Task: estimate the HSE06 result for a monoclinic Nb-W-Mo compound Nb2W6Mo3(110) slab (C2/m, No. 12) (4.4 Å thin film) (remark: doubtful: it includes the strain energy of another functional's geometry).
Answer: surface energy σ 3.37 J/m^2

Q: What does HSE06 give for a monoclinic Co-Cu compound Co6Cu(001) slab (C2/m, No. 12) (14.7 Å thin film) (remark: doubtful: it includes the strain energy of another functional's geometry)?
A: The surface energy σ is 2.03 J/m^2.

Task: estimate the r2SCAN result for a tetragonal Sr-Cu-Ga compound SrCu4Ga4(101) slab (I4/m, No. 87) (7.9 Å thin film).
Answer: surface energy σ 1.06 J/m^2

Q: What does optB86b-vdW give for a hexagonal Ta-Zn compound TaZn3(0001) slab (P6_3/mmc, No. 194) (15.5 Å thin film) (remark: doubtful: it includes the strain energy of another functional's geometry)?
A: The surface energy σ is 1.99 J/m^2.

Q: What does PET-OMat-S (machine-learned potential) give for the (110) surface of La4YIn5 (P4/mmm) (5.4 Å film)?
A: The surface energy σ is 0.74 J/m^2.

Task: estimate the PBEsol result for an orthorhombic Ta-Ir compound TaIr(001) slab (Pmma, No. 51) (9.6 Å thin film).
Answer: surface energy σ 2.65 J/m^2

Task: estimate the HISS result for a tetragonal Zr-Cd compound ZrCd(100) slab (P4/nmm, No. 129) (9.2 Å thin film) (remark: doubtful: it includes the strain energy of another functional's geometry).
Answer: surface energy σ 1.59 J/m^2

Task: estimate the PET-OMat-S (machine-learned potential) result for the (010) surface of Ag2SnTe3 (Fdd2) (6.8 Å film).
Answer: surface energy σ 0.25 J/m^2

Task: estimate the PET-OMat-S (machine-learned potential) result for a hexagonal Sc2SbTe(11-20) slab (P6_3/mmc, No. 194) (10.2 Å thin film).
Answer: surface energy σ 0.82 J/m^2

Task: estimate the HSE06 result for a tetragonal Hg-Cd compound HgCd2(001) slab (I4/mmm, No. 139) (17.3 Å thin film) (remark: doubtful: it includes the strain energy of another functional's geometry).
Answer: surface energy σ 0.76 J/m^2

Q: What does MACE-MPA-0 (machine-learned potential) give for a tetragonal barium niobium rhodium arsenide BaNbRhAs2(100) slab (I-4m2, No. 119) (10.2 Å thin film)?
A: The surface energy σ is 1.05 J/m^2.

Task: estimate the r2SCAN+SOC result for a hexagonal Y-Ru-Al-Sn compound Y3RuAl3Sn2(10-10) slab (P-62m, No. 189) (6.2 Å thin film) (remark: doubtful: it includes the strain energy of another functional's geometry).
Answer: surface energy σ 1.17 J/m^2